Calculated properties

Crystal  Method  Remark  Bond dissociation energy at 0 K [eV]
unimolecular gas-phase decomposition of Se(OH) to Se + OH  PBE0-D3(BJ)//ωB97X-D3(BJ)  not checked against measurements  2.82